Calculated properties

one Rh atom on free-standing monolayer GaS with one S vacancy in the upper face, where it lands from above; r2SCAN+rVV10 (remark: this method missed its lab check); out-of-plane position relative to the sheet center plane 2.40 angstrom
one Ta atom on suspended single-layer 1H-MoS2 with a vacancy cluster of one Mo plus three nearest-neighbour S atoms, cut from the top face, where the adatom comes to rest after approaching the upper face; r2SCAN+rVV10 (remark: this method missed its lab check); out-of-plane position relative to the sheet center plane -0.18 angstrom
Mg/InSe monolayer with one upper-face Se monovacancy (one Mg atom, no substrate), relaxed adsorption configuration, approached from below; r2SCAN+rVV10 (remark: this method missed its lab check); out-of-plane position relative to the sheet center plane -3.69 angstrom
lone potassium atom on a free-standing one-layer h-BN membrane with a 21.8° pentagon/heptagon tilt grain boundary of the N-N bonded type, where the adatom comes to rest after approaching the upper face; r2SCAN+rVV10 (remark: this method missed its lab check); out-of-plane position relative to the sheet center plane 3.07 angstrom
one Zr atom on a free-standing trigonal-prismatic (1H) TaS2 monolayer missing one S atom from its upper face, relaxed adsorption configuration, approached from below; rev-vdW-DF2 (remark: the same calculation in r2SCAN+rVV10 missed its lab check); out-of-plane position relative to the sheet center plane -2.54 angstrom
one Ti atom on free-standing monolayer 1H-MoSe2 with a vacancy of one Mo and three of its Se neighbours (cut from the upper face), where it lands from below; r2SCAN+rVV10 (remark: this method missed its lab check); out-of-plane position relative to the sheet center plane -0.42 angstrom
one V atom on a free-standing trigonal-prismatic (1H) MoS2 monolayer missing one S atom from its upper face, transition state for permeation through the layer; r2SCAN+rVV10; out-of-plane position relative to the sheet center plane -0.30 angstrom; net Bader charge of V 1.13 e; Hirshfeld moment on V 0.19 Bohr magnetons; net spin moment 1 Bohr magnetons; nearest-neighbor V–S distance 2.28 angstrom; nearest-neighbor V–Mo distance 2.29 angstrom
Sn adatom on free-standing 1L 1H-MoTe2 with one top-face Te atom exchanged for O, relaxed adsorption configuration, approached from below; r2SCAN+rVV10 (remark: this method missed its lab check); out-of-plane position relative to the sheet center plane -4.53 angstrom